Simulation summary

the reaction (Cp)* → cyclo[CCHCHCHCH]* + H* on Al/Cu-terminated θ-CuAl2(101) by rev-vdW-DF2 (remark: not checked against measurements) → reaction energy for separately adsorbed reactants and products 0.30 eV
In–O scission reaction between HF and a water-solvated indium silicate cluster (In(OH)<sub>2</sub>(H<sub>2</sub>O)-OSi(OH)<sub>3</sub>), 3 additional explicit waters, etchant concentration 1 mol/L, via initial coordination of the entering group to the metal by ωB97M-V/C-PCM//B3LYP-D4 (remark: this method missed its lab check; includes the metal's uptake of water; the metal may hold too few waters; forms with a further bridge, which can be much lower, were left out) → G(product complex) − G(separated reactants) at 25 °C -58.3 kJ/mol
(2×1)-reconstructed Si(100) surface with each dimer atom capped by a single H, etch step (*Si)2(*SiH)Si(NH2) + HCl(g) → (*Si)2SiCl(NH2) + *SiH2 (HCl breaking the Si-Si dimer bond), computational cell spanning 1.18 nm² in the surface plane by rev-vdW-DF2//r²SCAN+rVV10 (remark: not checked against measurements) → product energy relative to the separated reactants -0.95 eV
bixbyite Y<sub>2</sub>O<sub>3</sub>, substitutional Fe on the Y site, charge -2, spin 3/2, on the Y site with 6 O at a mean 2.28 Å, about C1 symmetry, nucleus: O with 4 Y at 2.22 to 2.29 Å, 3.72 Å from the atom with the most spin by PBEsol on HSE06 geometries → ¹⁷O isotropic hyperfine coupling constant 1.95 MHz, electron–nuclear dipolar coupling constant T for ¹⁷O (A∥ = A<sub>iso</sub> + 2T) 0.32 MHz, integrated spin magnetization in the atom's Voronoi volume -0.029 electrons
hexagonal MoC (space group P-6m2, hexagonal), diffusion of interstitial Cr by RPBE on r²SCAN geometries (remark: not checked against measurements) → E<sub>m</sub> in the (001) plane 1.53 eV, upper bound on the migration barrier for three-dimensional diffusion 2.86 eV, formation energy of the highest transition state for Cr migration, referenced to bulk Cr 7.85 eV
Ga vacancy with added 2 H near the interface of Si3N4 on the polar faces of Al0.25Ga0.75N, depth 3.2 Å in Al<sub>0.25</sub>Ga<sub>0.75</sub>N from interface 1 between metal-polar (0001) Al<sub>0.25</sub>Ga<sub>0.75</sub>N and Si<sub>3</sub>N<sub>4</sub> by DFT-HSE06 (remark: one site in one model; this method missed its lab check) → isotropic N-14 hyperfine coupling constant of the atom with the largest spin density, charge state +2 29.2 MHz
an interstitial O2 molecule in amorphous InGaZnO4 (cooled at 3 K/ps), mean over sites beside voids by HSE06 (relaxed in HSE06) (remark: a learned potential made the glass; not checked against measurements; it may sooner change its charge at most sites; a lower hop is often missed; one hop doesn't show how mobile it is; the sites that gave a value needn't be typical) → lowest barrier for an elementary O<sub>2</sub> migration step at charge 0 1.69 eV
the reaction cyclo[C(CH3)(SiI)CHCHCHCH]* → (MeCp)* + SiI* on Si-terminated HfSi(210) (axes b < c < a) by rev-vdW-DF2 (remark: not checked against measurements) → reaction energy for separately adsorbed reactants and products -0.44 eV
zinc-blende GaSb, substitutional Cr on the Ga site, lowest-energy configuration for each charge state by DFT-r2SCAN (remark: not checked against measurements) → charge-state -1 relaxation volume, Fermi level pinned to the valence band edge 2.5 Å^3, relaxation volume (charge state -1, electron reservoir at the CBM) -20.1 Å^3, lower bound over defect orientations of the formation energy change per unit tensile biaxial strain in the (001) plane, charge -1, Fermi level at VBM -68 meV/%, maximum dE_f/dε over defect orientations for biaxial tensile strain in the (001) plane, q = -1, E<sub>F</sub> at the VBM 19 meV/%, dE_f/dε for uniaxial stress ∥ [110] (ε > 0 in tension, q = -1, E<sub>F</sub> = E<sub>VBM</sub>, min. over orientations) -33 meV/%, max. dE_f/dε over orientations (uniaxial stress ∥ [110], tensile ε > 0, q = -1, E<sub>F</sub> = E<sub>VBM</sub>) 9 meV/%
α-cristobalite SiO<sub>2</sub>(101) with a single-silanol density of 4.9 nm⁻², band of the bend of OH bonded to Hf and In (one mode per cell) at the reacting site after the step Hf-O-H* + InMe3 → Hf-O-InMe2* + CH4 (earlier: HfCl4 binds at O-H and loses Cl as HCl, then H2O replaces the grafted group's Cl with OH, releasing HCl (three times)), cell covering 1.6 square nanometres by DFT-PBEsol (remark: such values missed their lab check in r2SCAN+rVV10; noisy force constants; the product may have lower forms) → harmonic vibrational frequency 622 cm-1
polar o-HfO<sub>2</sub> with 6.25% of the cations replaced by Ce, (001) film, +3% biaxial strain, Hf<sub>30</sub>Ce<sub>2</sub>O<sub>64</sub> SQS cell, homogeneous polarization switching via Pbcm with O crossing the cation planes by DFT (LDA) (remark: not checked against measurements) → activation barrier for ferroelectric switching 154.4 meV per formula unit, energy of the polarization-reversed state with respect to the starting state, for a fixed dopant arrangement -0.1 meV per formula unit, P<sub>s</sub> = ΔP/2 along the c axis 71.6 μC/cm2
gaseous AsMe2(NHMe), name: dimethyl(methylamino)arsine by binary-encounter-Bethe (BEB) theory on G0W0 levels//ωB97X-D3(BJ) (remark: not checked against measurements) → electron-impact TICS at 10 eV 0.384 Å², electron-impact TICS at 12 eV 1.16 Å², electron-impact TICS at 15 eV 2.86 Å², electron-impact TICS at 20 eV 6.66 Å², electron-impact TICS at 30 eV 11.9 Å², electron-impact TICS at 50 eV 15.9 Å²
one Pt adatom on strained Cu(110) (ε<sub>xx</sub> = ε<sub>yy</sub> = +3%) by r²SCAN+rVV10 (remark: the adatom is metastable, as it's lower once it enters or rearranges the surface) → energy change on swapping places with a surface atom -0.378 eV
B diffusion in Rh toward the stepped (211) surface, initial state: most stable subsurface site down to 2.15 Å, final state: most stable surface site, 1.4 B atoms nm⁻² by r²SCAN+rVV10 + harmonic transition-state theory on rescaled rev-vdW-DF2 geometries and vibrations (remark: not checked against measurements; the slab may have a lower magnetic state) → log₁₀[k(200 °C)/s⁻¹] 7.2, log₁₀[k(300 °C)/s⁻¹] 8.3, log₁₀[k(400 °C)/s⁻¹] 9.1
amorphous In-Ga-Zn-O (In:Ga:Zn = 2:1:3), O atom (bonded to 3 In and 1 Zn; 3.48 Å from the defect) at interstitial H (charge +1; as a hydroxyl; nearest metals Zn at 2.4 Å, In at 2.5 Å, Zn at 2.7 Å, In at 2.7 Å and Ga at 3.0 Å) by LAK on r²SCAN geometries (remark: such values missed their lab check; a learned potential made the glass; includes a lasting rearrangement of the glass) → ¹⁷O NMR quadrupolar coupling parameter C_Q 3.20 MHz
amorphous In-Ga-Zn-O (In:Ga:Zn = 3:1:1), O atom (bonded to 3 In and 1 Ga at 2.00 to 2.32 Å), defect-free quenched configuration #6 by DFT-r2SCAN (remark: such values missed their lab check; a learned potential made the glass) → ¹⁷O NMR quadrupolar coupling parameter C_Q 2.38 MHz, quadrupolar asymmetry parameter η<sub>Q</sub> 0.17
vacant Si site near the boundary between Si<sub>2</sub>N<sub>2</sub>O and a Si(001) substrate, 2.3 Å into Si from interface 1, 4-fold Si-coordinated site by DFT-r2SCAN (remark: one site in one model; one charge is only metastable; a nearby site is lower; a lower state of another sort isn't counted; includes a wider rearrangement of the stack; the same calculation in HSE06 missed its lab check) → 0/-1 trap level above the silicon valence band edge 1.24 eV
zircon (ZrSiO<sub>4</sub>), pair made of substitutional Y on the Zr site and substitutional N on the O site, lowest-energy configuration for each charge state by DD-r²SCAN (remark: the supercell may bias an open shell's anisotropy; not checked against measurements) → formation energy sensitivity to equibiaxial tensile strain in the (001) plane for the defect with charge 0, ∂E<sub>form</sub>/∂ε -215 meV/%, strain derivative of the defect formation energy for uniaxial stress along [100] (tensile strain positive), charge state 0, minimum over defect orientations -143 meV/%, strain derivative of the defect formation energy for uniaxial stress along [100] (tensile strain positive), charge state 0, maximum over defect orientations -62 meV/%
cubic CaO (space group Fm-3m, cubic), brittle cleavage parallel to the (100) crystallographic plane, cleaved between atomic layers 2.40 Å apart, each surface terminated by both Ca and O by DFT-r2SCAN → number of broken bonds per unit area 17.4 per nm², constrained (uniaxial-strain) modulus M normal to the plane 231 GPa
(100) surface of HfF<sub>4</sub>, ligand transfer F* + BF2Cl → Cl* + BF3, which hands Cl to a top Hf atom (originally bonded to 6 F), simulation cell with a 1.52 nm² cross-section parallel to the surface by rev-vdW-DF2//r²SCAN+rVV10 (remark: not checked against measurements) → initial-state adsorption energy E<sub>ads</sub> (negative values indicate binding) -0.44 eV, ΔE (separated reactants → separated products) -0.34 eV, reaction energy from the separated reactants to the adsorbed products, before desorption -0.42 eV, desorption energy of the volatile product 0.07 eV
m-ZrO<sub>2</sub>, pair made of the H interstitial and substitutional Si on the Zr site, charge 0, spin 1/2, about C1 symmetry, nucleus: Si with 3 O at 1.63 to 1.66 Å and 1 Zr at 2.87 Å, part of the defect and with the most spin by DD-PBE0 on HSE06 geometries (remark: this charge is never the stable one; the isotropic part lacks core polarization) → isotropic HFCC of ²⁹Si -1050 MHz, anisotropic ²⁹Si hyperfine constant b (A∥ = a + 2b) -55.4 MHz
the gas-phase ligand exchange IrCl(CO)3 + SiH2I2 → IrI(CO)3 + SiH2ClI by ωB97X-D3(BJ) → ΔS<sub>r</sub>(T = 298 K, P = 1 bar) 2.0 J/(mol K), ΔZPE_rxn 0.8 kJ/mol
aqueous reaction of the OH⁻ ion with TaO(OH)<sub>2</sub>-NHTaO(OH)<sub>2</sub> (a model cluster for the oxidised surface of tantalum nitride) that breaks the Ta–N bond, 3 additional explicit water molecules, 1 M etchant, hydrolysis by r²SCAN-D4/SMD//B3LYP-D4 (remark: this method missed its lab check; includes the metal's uptake of water; the metal may hold too few waters; forms with a further bridge, which can be much lower, were left out) → G<sub>rel</sub> of the reactant complex (RC) at 25 °C, with the infinitely separated reactants set to zero -166.2 kJ/mol, free energy barrier to Ta–N bond breaking measured from the isolated reactants at 25 °C -128.6 kJ/mol, G(product complex) − G(separated reactants) at 25 °C -207.7 kJ/mol
Si<sub>2</sub>N<sub>2</sub>O in non-crystalline form, reaction Si-N + H2S → Si-SH + H-N of one molecule with one Si-N bond, bond with the minimum transition-state energy among those sampled by r²SCAN on r²SCAN+rVV10 geometries (remark: barely checked against measurements; a learned potential made the glass; probably about 0.2 eV too low, to judge by coupled cluster on molecules; the attacked bond doesn't fully break) → activation energy relative to the molecule's lowest-energy state next to the bond 0.87 eV
HF/hydroxylated β-Ga<sub>2</sub>O<sub>3</sub>(010) (HF coverage 2.9 nm⁻², initial terminal OH 5.8 nm⁻², initial bridging OH 5.8 nm⁻²), removal of one surface atom as H2O(g), simulation cell with a 1.37 nm² cross-section parallel to the surface by rev-vdW-DF2//r²SCAN+rVV10 (remark: not checked against measurements; an upper bound; the starting surface has a lower form) → ΔE<sub>removal</sub> at the most favorable site found, with any ligands drawn from the surface 0.86 eV
a single Os adatom on Pt(111) by DFT-PBEsol (remark: the same calculation in r2SCAN+rVV10 missed its lab check on metal adatoms) → adatom adsorption energy E<sub>ads</sub> (gas-phase atom as zero, negative if bound) -5.976 eV
Aurivillius-phase SrBi<sub>2</sub>Ta<sub>2</sub>O<sub>9</sub> (space group Cmc2<sub>1</sub>, orthorhombic), substitutional Cr on the Bi site, best-case growth conditions for incorporation, μ_Cr = -4.26 eV and μ_Bi = -1.5 eV with the elemental standard states as zero by r²SCAN with HSE06 band edges (remark: not checked against measurements) → defect formation energy at the valence band maximum (q = +3) -3.96 eV, defect formation energy at the valence band maximum (q = +2) -1.95 eV, defect formation energy at the valence band maximum (q = +1) -0.19 eV, defect formation energy at the valence band maximum (q = 0) 1.69 eV, defect formation energy at the valence band maximum (q = -1) 4.82 eV, E<sub>form</sub> (E<sub>F</sub> at midgap) 1.69 eV
hexagonal La2O3 (space group P-3m1), Cr on La's site, charge +1, spin 1, about C3v symmetry, nucleus: O with 1 Cr at 1.82 Å and 3 La at 2.40 to 2.41 Å, 1.82 Å from the atom with the most spin by r²SCAN on HSE06 geometries (remark: in a test radical the isotropic part was over 25% off the all-electron value) → ¹⁷O isotropic hyperfine coupling constant -3.31 MHz, electron–nuclear dipolar coupling constant T for ¹⁷O (A∥ = A<sub>iso</sub> + 2T) 3.88 MHz
bare rutile TiO2(110), ordered monolayer of the thiol C11H24S (R-SH → RS* + H*, R = undecyl, H* on a surface anion), 5.23 molecules per nm², 2 per cell by rev-vdW-DF2 (remark: sensitive to the slab's thickness; not every molecule is bonded to the surface; protons moved, so the layer isn't quite the equation's product) → number of gauche defects in the tails 0 per cell, avg. no. of bonds to substrate 0.5 per molecule, length of the bond between the molecule's sulfur atom and the surface titanium atom 2.39 Å
amorphous In-Ga-Zn-O (In:Ga:Zn = 1:4:1), Zn atom (bonded to 4 O; 2.86 Å from the defect) at interstitial H (charge -1; as H on metal; nearest metals Ga at 1.6 Å, Zn at 2.4 Å, Ga at 2.8 Å, Zn at 2.9 Å and Ga at 3.0 Å) by DFT-r2SCAN (remark: not checked against measurements; a learned potential made the glass; usually not the lowest form at this charge; without the cell's charged background, about 0.2 eV higher per unit of positive charge; with the core hole its sign may differ) → initial-state zinc 1s core-electron binding energy minus its mean value in the film without defects -0.07 eV, change in the atom's initial-state Zn 1s binding energy on introducing the defect 0.05 eV
a-Ga-Zn-O (cation ratio Ga:Zn = 1:5), H on metal at an O vacancy holding two H (charge 0) by HSE06 on r²SCAN geometries (remark: such values missed their lab check, which had only other elements; a learned potential made the glass; most sites include a lasting rearrangement of the glass) → mean magnitude of the ²H quadrupolar coupling constant C_Q over 16 sites 0.063 MHz, min. absolute ²H QCC (C_Q, 16 sites) 0.042 MHz, ²H quadrupole coupling e²qQ/h (C_Q), largest magnitude among 16 sites 0.093 MHz, SD (1σ) of abs(C_Q) for ²H over 16 sites 0.016 MHz, size of the quadrupole coupling C_Q of ²H, mean over the 6 sites where it's bonded to 1 Ga and 1 Zn 0.069 MHz, mean absolute value of C_Q(H-2) over the 6 sites bonded to 2 Zn 0.065 MHz
fluorinated monoclinic HfO<sub>2</sub>(-111) surface (18.3 F/nm²), C atom (bonded to H, 2 C and Zr; one of 5 alike) of intact adsorbed ZrCp(NMe2)3, adsorption density 0.76 nm⁻² by HSE06 ΔSCF on r²SCAN+rVV10 geometries (remark: not checked against measurements; the surface is metastable, as it has a lower form; partly dissociated, with a bond stretched by over 18%; a bond of the surface opens) → carbon 1s core-level binding-energy shift relative to carbon bonded to H, 2 carbon and Zr in gaseous cyclopentadienyltris(dimethylamino)zirconium 1.31 eV